slab model of the monoclinic Hf₀.₅Zr₀.₅O₂ (1̄01) surface (P21/c, free-standing, 8 cation layers), Hf and Zr in alternate planes, at +1.5% biaxial strain, bare; r²SCAN+rVV10 (remark: not checked against measurements; the k-mesh can miss a band edge); electron affinity (from the bulk band edge, mean of both faces) 2.25 eV
isolated slab with 8 metal-atom layers built from bulk ferroelectric Pca21 HfO₂ in the (110) orientation, polar axis c, bare; one-shot HSE06 on r²SCAN+rVV10 orbitals and geometries (remark: not checked against measurements; the k-mesh can miss a band edge); electron affinity (from the bulk band edge, mean of both faces) 0.72 eV